DFT results

VOs(110) surface [Pm3̄m, No. 221], VOs-terminated, with VOs beneath | r2SCAN | work function Φ 4.78 eV
Sc₈CoCu₂(100) surface [C2/m, No. 12], Sc-terminated, with Cu beneath | r2SCAN | work function Φ 3.29 eV
Ta₁₀W(511̄) surface [C2/m, No. 12], Ta₁₀W-terminated, with Ta₁₀W beneath | r2SCAN | work function Φ 4.84 eV
SrLaGa₃(130) surface [Cmcm, No. 63], Ga-terminated, with Ga and Sr beneath | r2SCAN | work function Φ 3.86 eV
In₂Cr₃O₈(110) surface [C2/m, No. 12], O-terminated, with O and In beneath | r2SCAN | work function Φ 4.85 eV
CaNiGa₄(100) surface [Cmcm, No. 63], CaNiGa₄-terminated, with CaNiGa₄ beneath | r2SCAN | work function Φ 4.01 eV
niobium digermanide(101̄0) surface [P6₂22, No. 180], Nb-terminated, with 2 Ge beneath | r2SCAN | work function Φ 3.78 eV
Sc₄As₃Te(101̄1) surface [P6₃/mmc, No. 194], Te-terminated, with Sc, Sc, As, ScAs, Te, As and Sc beneath | r2SCAN | work function Φ 4.04 eV
Cu5Sc5O13 [P1], (211) surface, ending in O over O and 2 O | r2SCAN | work function Φ 5.53 eV
Zr₅Pd₉P₇(010) surface [Amm2, No. 38], Zr-terminated, with P beneath | r2SCAN | work function Φ 3.42 eV
rock-salt yttrium monosulfide(111) surface, terminated by a half-occupied layer of S, with Y beneath | r2SCAN | work function Φ 4.38 eV
Nb₇Ni₆ mu phase(0001) surface, Nb-terminated, with Nb and Nb beneath | r2SCAN | work function Φ 4.24 eV
BaMg₆Ag₄(101̄0) surface [P6̄m2, No. 187], terminated by a half-occupied layer of Ba, with 2 Mg beneath | r2SCAN | work function Φ 2.61 eV
TiRh₄Zn₂Al(101) surface [P4/mmm, No. 123], terminated by a half-occupied layer of Zn, with 2 Rh beneath | r2SCAN | work function Φ 4.39 eV
PrRh₃C(111) surface [Pm3̄m, No. 221], C-terminated, with PrRh₃ beneath | r2SCAN | work function Φ 3.83 eV
Cu2BeSiTe4 [I-42m], (102) surface, ending in Cu2BeSiTe4 over Cu2BeSiTe4 | r2SCAN+rVV10 | work function Φ 4.95 eV
La₃In₅(001) surface [Cmcm, No. 63], terminated by a half-occupied layer of In, with LaIn₃ beneath | r2SCAN | work function Φ 3.75 eV
CrRu₆Al₅(001) surface [Cmmm, No. 65], terminated by 3 Al, with 3 Ru beneath | r2SCAN | work function Φ 3.00 eV
HoPt₂Si(010) surface [Pnma, No. 62], Pt-terminated, with Pt beneath | r2SCAN | work function Φ 4.57 eV
TiRuSi [Ima2], (110) surface, ending in half a plane of Ru over Ti | r2SCAN | work function Φ 3.86 eV
Cr3Ga [Pm-3n], (100) surface, ending in half a plane of Cr over Cr2Ga | r2SCAN | work function Φ 4.25 eV
thorium tetraboride(100) surface [P4/mbm, No. 127], ThB-terminated, with B beneath | r2SCAN | work function Φ 3.35 eV
Y2Ti3Si4 [P21/c], (001) surface, ending in Ti over Y | r2SCAN | work function Φ 3.24 eV
CoNi₃Si₄(011) surface [Pm, No. 6], terminated by 2 Si, with CoNi beneath | r2SCAN | work function Φ 4.64 eV